| compound | space group | theory | result |
|---|---|---|---|
| Sc-Au-Ga compound ScAuGa | Pnma, orthorhombic | r2SCAN | absorptive part of the interband relative permittivity at 0.5 eV 31; absorptive part of the interband relative permittivity at 0.75 eV 33; absorptive part of the interband relative permittivity at 1 eV 30; absorptive part of the interband relative permittivity at 1.25 eV 18; absorptive part of the interband relative permittivity at 1.5 eV 18; absorptive part of the interband relative permittivity at 2 eV 16 |
| Mg-Ag-Ga compound Mg<sub>4</sub>AgGa<sub>3</sub> | Pmma, orthorhombic | r2SCAN | absorptive part of the interband relative permittivity at 3 eV 12; absorptive part of the interband relative permittivity at 5 eV 1.9 |
| magnesium nickel iridium silicide (Mg<sub>2</sub>Ni<sub>3</sub>IrSi<sub>4</sub>) | P-4m2, tetragonal | r2SCAN | absorptive part of the interband relative permittivity at 0.5 eV 53; absorptive part of the interband relative permittivity at 0.75 eV 52; absorptive part of the interband relative permittivity at 1 eV 30; absorptive part of the interband relative permittivity at 1.25 eV 26; absorptive part of the interband relative permittivity at 1.5 eV 30; absorptive part of the interband relative permittivity at 2 eV 20 |
| LaScPt2Sn2 | P-3m1 | r2SCAN | absorptive part of the interband relative permittivity at 3 eV 10; absorptive part of the interband relative permittivity at 5 eV 12 |